Computed values

Crystal, Symmetry, Case, Method, Remark, Result
"unsupported w-AlN(11-20) film (P6_3mc, 10 cation layers)", -, "ε∥ = +2% (biaxial), no surface passivation", r2SCAN on r2SCAN+rVV10 geometries, not checked against measurements, "surface energy (mean of both faces, relative to the equally strained crystal) 2.40 J/m2; energy relative to the bulk wurtzite (P63mc) phase without strain 435.0 meV per cation; energy of the equally strained crystal that it was cut from relative to the bulk wurtzite (P63mc) phase without strain 19.7 meV per cation; magnitude of the difference between its faces' vacuum levels 0.00 eV"
dangling bond of Ge3≡Ge• type near the Ge(001)/GeO2 interface (model 2), -, "2.3 Å into the Ge from interface 1, total charge 0, reaction: Ge• + H2 → Ge-H + H", HISS, "one path at one site in one model; the released atom ends up bonded, not free; not checked against measurements", forward barrier 1.22 eV
cobalt disilicide, Fm-3m, "freestanding 2.45 nm thick membrane with (111) surface orientation, made, 24-atomic-layer slab, both surfaces Si-terminated, unrelaxed spacing of 0.77 Å to the subsurface Co layer, T = 300 K, transport along [10-1]", RPBE on rescaled r2SCAN geometries, not checked against measurements, ballistic conductance per width 23.9 G₀/nm; ballistic conductance per cross-sectional area 0.746 ×10¹⁵ S/m²; ratio to the bulk's ballistic conductance per area 0.952; ratio to the bulk's conductivity (at the same constant relaxation time) 0.764
β-Ga2O3 (C2/m) with Nb on 8.33% of the Ga sites (3.2×10²¹ cm⁻³), -, "periodic array of neutral dopants, site beside 6 O, at the undoped r2SCAN lattice, site symmetry m, no spin-orbit coupling", HSE06 on r2SCAN geometries, not checked against measurements; other states lie between the host-like edges, calculated gap between the doped cell's filled and empty bands (at the sampled k-points) 0.105 eV
"MoO3(010) (α phase, bare surface)", -, "ligand transfer O* + TiF4 → O-TiF3* + F*, which hands F to a top Mo atom (originally bonded to 6 O), 1.29 nm^2 surface supercell", r2SCAN+rVV10, not checked against measurements; the slab may be too thin, adsorption energy before reaction (negative if bound) -0.54 eV; reaction energy (from the separated reactants to the product) 0.30 eV
amorphous InGaZnO4 (cooled at 270 K/ps), -, "O atom (bonded to 2 In and 1 Zn; 3.99 Å from the defect) at an O vacancy (charge +2; the missing O was bonded to 2 Ga and 1 Zn; nearest metals Ga at 2.1 Å, Ga at 2.7 Å, Zn at 2.7 Å, Ga at 3.4 Å and Zn at 3.9 Å)", r2SCAN, "not checked against measurements; a learned potential made the glass; without the cell's charged background, about 0.2 eV higher per unit of positive charge; with the core hole its sign may differ", initial-state O 1s binding-energy shift (relative to its element's mean in the defect-free film) -0.16 eV; initial-state O 1s binding-energy shift (relative to the same atom without the defect) 0.16 eV
simple cubic antimony, -, relaxed using the r2SCAN functional, LAK + Boltzmann transport with a constant mean free path, "the same calculation in r2SCAN missed its lab check; without dispersion, so weakly bound layers or chains may lie too far apart; the lattice has imaginary phonons at 295 K in one or more functionals", ordinary weak-field Hall coefficient at 295 K (negative if electron-like) 0.252 ×10⁻¹⁰ m³/C
amorphous indium gallium zinc oxide with an atomic ratio of In:Ga:Zn = 1:2:1, -, "O atom (bonded to 2 Ga and 1 Zn; 2.57 Å from the defect) at an O vacancy (charge +2; the missing O was bonded to 2 Ga and 1 Zn; nearest metals Zn at 2.2 Å, Ga at 2.3 Å, Ga at 2.6 Å, Zn at 3.3 Å and Zn at 3.5 Å)", HSE06 on r2SCAN geometries, such values missed their lab check; a learned potential made the glass, quadrupole coupling C_Q of ¹⁷O 6.14 MHz
bare Ru(0001), -, "reaction Hf(MeCp)2Me(OMe) → Hf(MeCp)2(OMe)* + Me* (Hf(MeCp)2Me(OMe) = methoxo(methyl)bis(methylcyclopentadienyl)hafnium) at a full inhibitor layer of acetic acid (bound by AcOH → C2H3O2* + ½ H2; 7.6 per nm²), 1.57 nm² cell, gas at 10 Pa", transition-state theory on optB88-vdW//r2SCAN+rVV10, "not checked against measurements; a surface atom is drawn up, over an unknown barrier; from a constrained structure, not a true saddle; the final products' energy is unknown; with estimated vibrations", "log10 of the net rate per site in s⁻¹, ignoring competing reactions (150 °C) -56.4; log10 of the net rate per site in s⁻¹, ignoring competing reactions (250 °C) -46.5; log10 of the net rate per site in s⁻¹, ignoring competing reactions (350 °C) -39.7"
"HfO2 (amorphous, 6.7 surface OH per nm²)", -, "C atom (bonded to 3 H and C; one of 4 alike) of intact adsorbed Si(OEt)4, surface concentration Γ = 0.84 nm⁻²", r2SCAN ΔSCF on r2SCAN+rVV10 geometries, "not checked against measurements; one small patch, and a learned potential made the glass; a bond of the surface opens", core-level C 1s binding-energy shift (relative to C bonded to 3 H and C in gaseous Si(OEt)4) -0.74 eV; initial-state part of the C 1s shift (relative to C bonded to 3 H and C in gaseous Si(OEt)4) 0.32 eV; final-state (screening) part of the C 1s shift (relative to C bonded to 3 H and C in gaseous Si(OEt)4) -1.06 eV
CH3 on trimethylsilylated α-cristobalite SiO2(101) (2.4 OSiMe3 and 2.4 OH per nm²), -, "coverage 0.61 per nm², reacted: CH4 (with H from the surface, unbound)", ωB97M-V//r2SCAN+rVV10, not checked against measurements; one of several forms of this termination; other products may be lower, reactive adsorption energy from the gas (negative if exothermic) -0.42 eV
amorphous indium gallium zinc oxide with an atomic ratio of In:Ga:Zn = 4:1:1, -, "O atom (of a hydroxyl; neighbours In at 2.12 Å (which has 5 O), In at 2.21 Å (6 O), Zn at 2.36 Å (5 O); H at 0.984 Å; 0.98 Å from the defect) at interstitial H (charge +1; as a hydroxyl; nearest metals Ga at 2.5 Å, In at 2.5 Å, In at 2.5 Å, Zn at 2.7 Å and In at 3.3 Å)", HSE06 ΔSCF on r2SCAN geometries, "a learned potential made the glass; without the cell's charged background, about 0.2 eV higher per unit of positive charge", core-level O 1s binding-energy shift (relative to its element's mean in the defect-free film) 1.78 eV